Simulation summary

[rev-vdW-DF2] reaction CH₃CCH₂* → CH₃C* + CH₂* on Al/Cu-terminated θ-CuAl₂(101) (remark: this method missed its lab check): activation energy from the adsorbed reactant = 1.54 eV
[RPBE] Mo3Al [Pm-3n], Cr3Si-type structure, in shear on (001) along [010], other stresses relaxed (remark: the same calculation in r2SCAN missed its lab check): ideal shear strength (first maximum of the true stress) = 21.4 GPa
[ωB97X-D3(BJ)] vapor-phase conversion of SiHCl₃ and BBr₃ into SiHBrCl₂ and BBr₂Cl by exchange of ligands: 298 K reaction entropy at 1 bar = 18.5 J/(mol K), zero-point energy difference (products minus reactants) = 0.2 kJ/mol
[r2SCAN with HSE06 band edges] ferroelectric orthorhombic zirconium oxide, Fe interstitial (Feᵢ), using elemental reference phases for the atomic chemical potentials (remark: a lower state may be missing; not checked against measurements): ΔHf (EF = E_VBM + Eg/2) = 2.79 eV, most stable charge state with the Fermi level at midgap = 2 e
[DFT (r2SCAN)] molybdenum(IV) sulfide, recoiling Mo atom, 2H polytype, bonded to 6 S, 150-atom supercell at 0 K, r2SCAN+rVV10 lattice, recoil along [-1 0.73 0.27 -0.02], 55° off a bond direction, passing 0.8 Å from the Mo atom 3.1 Å ahead, single trajectory at 42.8 eV recoil (remark: not checked against measurements): trajectory maximum of E_pot − E_pot(perfect crystal) = 32.65 eV
[RPBE on rescaled PBEsol geometries] titanium [P6₃/mmc], large monolayer island on the (0001) surface, unreconstructed, Wulff shape at 0 K from the alternating A and B close-packed steps and the open step along [1-100] (remark: the same calculation in r2SCAN+rVV10 missed its lab check): island width ratio w_max/w_min = 1.15, share of the island's perimeter taken by the close-packed steps (A and B in turn) = 100 %, fraction of the island perimeter made up of open steps along [1-100] = 0.0 %
[r2SCAN ΔSCF] A-type lanthanum(III) oxide, complex formed by N replacing O and Zr replacing La (NO–ZrLa), charge -2, on the O site with 6 La at 2.73 Å, atom: N with 1 Zr at 2.09 Å and 5 La at 2.69 to 3.25 Å, part of the defect (remark: such values missed their lab check): N 1s core-level binding energy shift relative to substitutional N on the O site in charge state -1 = 0.11 eV, initial-state N 1s binding-energy shift with respect to the N_O defect with charge -1 = 0.25 eV, final-state contribution to the N 1s core-level shift relative to N on the O site in charge state -1 = -0.14 eV
[hybrid DFT (HSE06)] C-on-Al substitutional defect near the amorphous Al₂O₃/amorphous InGa₃Zn₂O₈ heterointerface, a-InGa₃Zn₂O₈ side, 0.6 Å from interface 1, site with 5 O nearest neighbors (remark: one site in one model): spin-only total magnetic moment of the supercell, charge state +1 = 0.00 μB, closest-neighbor bond length of the C atom, to O, charge state +1 = 1.232 Å, intrinsic atomic orbital (IAO) partial charge of C in charge state +1 = 0.76 e
[hybrid DFT (HSE06)] near-interfacial V_O defect with one S atom added, a-HfO₂ on a-In₂O₃, distance from interface 1 into the amorphous In₂O₃: 6.5 Å (remark: one site in one model; a metastable level; the glass itself may hold the carrier; this method missed its lab check): thermodynamic transition level ε(+1/0) relative to the valence band maximum of amorphous In₂O₃ = 0.84 eV
[harmonic transition-state theory on RPBE//rev-vdW-DF2] reaction PtF6* + H* → PtF5* + HF* on Si-terminated PtSi(011) (axes b < a < c) precovered with 2.5 H per nm², A = 1.58 nm² (remark: it may split as it lands; a lower path, on which other bonds change too, may exist; the path may rise further; only an estimate, as no saddle converged; may be too fast, as any rise to the separated fragments isn't counted; further bonds break past the saddle): log10 of the forward rate coefficient in s⁻¹ per surface site at 200 °C, for unit coverages of the reactants = 1.8, log10 of the forward rate coefficient in s⁻¹ per surface site at 300 °C, for unit coverages of the reactants = 3.8, log10 of the forward rate coefficient in s⁻¹ per surface site at 400 °C, for unit coverages of the reactants = 5.2
[DFT-PBEsol] Ru(0001) with a (2×2) O adlayer at quarter-monolayer coverage in hcp hollows, band of the C-C stretch of CH3 bonded to C (2 modes per cell) at the reacting site after the step ZnEt2 → ZnEt* + Et*, simulation cell of 1.0 nm² (remark: not checked against measurements; the product may have lower forms): out-of-plane IR intensity per cell = 0.2 km/mol
[HSE06-D3//r2SCAN+rVV10] Si₂H₆ on chlorinated monoclinic HfO₂(-111) with 2.3 singly coordinated (terminal) and 6.9 bridging Cl per nm², intact molecule, surface coverage 0.76 nm^-2 (remark: not checked against measurements): ΔE_ads (negative means binding) = -0.44 eV
[r2SCAN ΔSCF on r2SCAN+rVV10 geometries] amorphous SiO2 with 4.1 OH per nm², Br atom (in a molecule with no bond to the surface; bonded to Ti; one of 4 alike) of intact adsorbed TiBr4, coverage 0.69 per nm² (remark: not checked against measurements; one small patch, and a learned potential made the glass; the surface is metastable, as it has a lower form): Br 3d5/2 binding energy shift relative to Br bonded to Ti in gas-phase TiBr₄ = -0.74 eV, Br 3d5/2 CLS in the initial-state approximation, relative to Br bonded to Ti in isolated TiBr₄ molecules = 0.10 eV, core-hole screening part of the Br 3d5/2 CLS relative to Br bonded to Ti in an isolated TiBr₄ molecule = -0.84 eV
[r2SCAN with a full core hole] amorphous Ga₂O₃, O atom (neighbours Ga at 1.84 Å (which has 4 O), Ga at 1.91 Å (4 O), Ga at 2.01 Å (3 O); 2.95 Å from the defect) at an O vacancy (charge 0; the missing O was bonded to 3 Ga; nearest metals Ga at 1.4 Å, Ga at 1.5 Å, Ga at 2.3 Å, Ga at 3.3 Å and Ga at 3.3 Å) (remark: such values missed their lab check; a learned potential made the glass): O K-edge XANES onset shift (same atom, with defect minus without) = 0.69 eV, centre-of-gravity shift of the O K-edge absorption spectrum with respect to the same atom in the defect-free cell = 0.19 eV
[optB88-vdW on rev-vdW-DF2 geometries] uncoated θ-TaN(0001) whose outermost layer is Ta, ordered monolayer of the carboxylic acid C11H5F17O2 (R-COOH → RCOO* + ½ H2, R = 1H,1H,2H,2H-perfluorodecyl), 2-molecule cell, 3.84 molecules/nm² (remark: not checked against measurements; noisy by about 0.05 eV): work function of the bare surface = 5.26 eV
[r2SCAN+rVV10] Ca-Sn co-doped wurtzite AlN with 25% Ca and 25% Sn on the cation sites, zero pressure, one Al₂₄Ca₁₂Sn₁₂N₄₈ SQS: Bader charge of Al (average) = 2.48 e, Bader charge of Ca (average) = 1.45 e, Bader charge of Sn (average) = 1.96 e, Bader charge of N (average) = -2.09 e
[PBEsol on HSE06 geometries] diamond cubic elemental silicon [Fd-3m], complex formed by Au at a substitutional site and the Fe interstitial (Au_{Si}–Feᵢ), charge 0, spin 3/2, about Cs symmetry, nucleus: Fe with 9 Si at 2.40 to 2.91 Å and 1 Au at 2.56 Å, part of the defect and with the most spin (remark: another electronic state than HSE06's; not a gapped ground state in this method): Voronoi atomic spin population ρ = 2.052 electrons
[ωB97M-V/SMD//B3LYP-D4] H₃PO₄-aided Si-O hydrolysis step in aqueous etching of Hf silicate (cluster model SiF₃-OHf(OH)₃), extra explicit waters: 3, etchant: 1 M, mechanism: associative (remark: this method missed its lab check; includes the metal's uptake of water; the metal may hold too few waters; forms with a further bridge, which can be much lower, were left out): electronic energy of the pre-reaction complex with respect to the separated reactants = -136.4 kJ/mol, electronic energy of the first saddle point (Si–O bond making with 2 H transfers) relative to the separated-reactant asymptote = -120.5 kJ/mol, electronic energy of intermediate 1 (adduct) referenced to the infinitely separated reactants = -145.1 kJ/mol, TS2 electronic energy (H transfer, vs. free reactants) = -120.4 kJ/mol, ΔE_elec of INT2 (adduct) vs. separated reactants = -127.0 kJ/mol, electronic energy of TS3 (Si–O bond formation) relative to separated reactants = -109.4 kJ/mol
[DFT (r2SCAN)] a-In-Ga-O (cation ratio In:Ga = 1:2), O atom (bonded to 1 In and 2 Ga; 3.50 Å from the defect) at interstitial H (charge +1; as a hydroxyl; nearest metals Ga at 2.4 Å, In at 2.6 Å, In at 2.7 Å, In at 2.9 Å and Ga at 3.1 Å) (remark: such values missed their lab check; a learned potential made the glass): C_Q(¹⁷O) = 3.92 MHz, EFG asymmetry parameter η = 0.76
[DFT (r2SCAN)] interstitial H in amorphous SnO2, charge -1, as a hydroxyl whose O is bonded to Sn at 2.09 Å, Sn at 2.13 Å, with the next O 1.9 Å from H (remark: a learned potential made the glass; this method's wavenumbers just missed their lab check): ν_O-H (harmonic) = 3601 cm-1, R_O-H = 0.974 Å, q_Bader(H) = 0.61 e
[r2SCAN with a full core hole] amorphous In-Ga-Zn-O (In:Ga:Zn = 1:2:1), O atom (neighbours Ga at 1.85 Å (which has 4 O), Ga at 1.86 Å (4 O), Zn at 2.00 Å (4 O); 3.36 Å from the defect) at an O vacancy (charge +2; the missing O was bonded to 2 Ga and 1 Zn; nearest metals Zn at 2.1 Å, Ga at 2.3 Å, Ga at 2.9 Å, Ga at 3.0 Å and Zn at 3.7 Å), broadening of 1 eV, energy axis shifted so the ZnO peak matches experiment (remark: such values missed their lab check; a learned potential made the glass): O K-edge absorption onset at a cross section of 0.25 Mb = 532.45 eV, normalized first moment of the O K-edge XAS spectrum over 528–548 eV = 538.69 eV, position of the 1st of 3 absorption peaks at the O K edge = 534.9 eV, position of the 2nd of 3 oxygen K-edge absorption peaks = 538.1 eV, O K-edge XAS peak energy E_peak (3rd of 3) = 543.9 eV
[LAK on r2SCAN geometries] amorphous In-Ga-Zn oxide (In:Ga:Zn = 2:3:1), Zn atom (bonded to 5 O; 2.84 Å from the defect) at interstitial H (charge +1; as a hydroxyl; nearest metals Ga at 2.5 Å, Zn at 2.6 Å, Zn at 2.8 Å, In at 2.9 Å and In at 2.9 Å) (remark: such values missed their lab check; a learned potential made the glass): ⁶⁷Zn NMR quadrupolar coupling parameter C_Q = -13.3 MHz
[optB88-vdW//rev-vdW-DF2] adsorbed atomic H on Si-terminated NiSi₂(111) precovered with 6.1 × 10¹⁴ I atoms/cm², A = 1.15 nm² (remark: the same calculation in rev-vdW-DF2 missed its lab check on clean surfaces): formation energy with H₂(g) as the reference state = -0.23 eV, E_ads − E_ads(clean surface), positive if weaker = 0.07 eV
[hybrid DFT (HSE06)] tungstic oxide [P2₁/c], Be replacing W (BeW) (remark: a charge may not be stable; the carriers may be the host's own; the host's gap is unsure): ε(2+/+) − Ev = 0.21 eV, Ec − ε(2+/+) = 2.96 eV
[r2SCAN + transition-state theory] interstitial hydrogen in amorphous InGaZnO₄ quenched at 270 K/ps, structure 7, 168 atoms per cell (remark: a learned potential made the glass; the activation energy is too high, to judge by measurements): Arrhenius activation energy of the defect diffusivity (q = +1, 100–400 °C) = 1.08 eV, log10 of the frequency factor D0 for diffusion in cm²/s, charge +1, 100–400 °C = -1.6
[HSE06 on r2SCAN geometries] Ta₄N₃ [I4/mmm], diffusion of interstitial Ru, vacancy-ordered rock-salt structure (remark: not checked against measurements; a lower path may be missing; a hybrid on so coarse a k-mesh is unreliable in a metal): in-plane migration barrier, (001) plane = 3.10 eV
[LAK on r2SCAN geometries] a-In-Zn-O (cation ratio In:Zn = 5:1), Zn atom (bonded to 4 O; to 5 O without the defect; 2.22 Å from the defect) at an O vacancy (charge 0; the missing O was bonded to 2 In and 1 Zn; nearest metals In at 1.2 Å, In at 2.1 Å, Zn at 2.2 Å, Zn at 3.1 Å and In at 3.4 Å) (remark: such values missed their lab check; a learned potential made the glass): ⁶⁷Zn NMR quadrupolar coupling parameter C_Q = 31.3 MHz
[DFT (r2SCAN)] vanadium(III) nitride [P-6m2], Na interstitial (Naᵢ) (remark: not checked against measurements; a structure wasn't relaxed in its final electronic state): Na defect formation energy (reference: elemental bulk Na) = 11.39 eV
[hybrid DFT (HSE06)] 4H-SiC [P63mc], Sc on Si's site next to interstitial F, 4H polytype, charge -1, spin 1/2, on the quasi-cubic site of Si, about C1 symmetry, nucleus: C with 3 Si at 1.81 to 1.92 Å and 1 Sc at 2.26 Å, with the most spin (remark: this charge is never the stable one): A_iso(¹³C) = 60.5 MHz, dipolar part of the ¹³C hyperfine interaction, (A∥ − A_iso)/2 = 56.8 MHz, Voronoi atomic spin population ρ = 0.605 electrons, site-projected net spin of s character (PAW sphere) = 0.019 electrons, spin-up minus spin-down p occupation in the atom's PAW sphere = 0.320 electrons
[ωB97M-V/C-PCM//B3LYP-D4] rupture of the silicon–oxygen bond of the low-k organosilicate model compound Si(CH₃)(OH)₂-OSiH₃ by HF in an aqueous medium, extra explicit waters: 4, etchant: 1 M, mechanism: associative (remark: this method missed its lab check): effective activation Gibbs energy at 25 °C (maximum rise above the lowest preceding minimum, reactants included) = 70.9 kJ/mol, log10 k (Eyring, per bond, k in s⁻¹, 25 °C, 1 M etchant) = 0.4
[ωB97M-V/SMD//B3LYP-D4] aqueous Si-Br bond breaking on post-halogen-etch Si (Si(SiH₃)₃-Br cluster) with HF as the attacking species, with 1 more explicit water and 1 M etchant, adduct-forming associative path (remark: this method missed its lab check): effective activation Gibbs energy at 25 °C (maximum rise above the lowest preceding minimum, reactants included) = 35.0 kJ/mol, log10 k (Eyring, per bond, k in s⁻¹, 25 °C, 1 M etchant) = 6.7, log_10 of the second-order transition-state theory rate constant per bond in M⁻¹ s⁻¹ (25 °C, dilute limit) = 6.7
[DFT (r2SCAN)] zirconium disilicide [Cmcm], C49 phase (c < a < b setting), uniaxial tension along [001], lateral stresses relaxed (remark: past the first instability in r2SCAN): transverse strain ε_[100] under an applied tensile strain of 10% = -2.0 %, transverse strain ε_[100] under an applied tensile strain of 12.5% = -2.5 %, transverse strain ε_[100] under an applied tensile strain of 15% = -3.0 %, transverse strain ε_[100] under an applied tensile strain of 17.5% = -3.1 %, transverse strain ε_[100] under an applied tensile strain of 20% = -3.8 %, transverse strain ε_[100] under an applied tensile strain of 22.5% = -4.3 %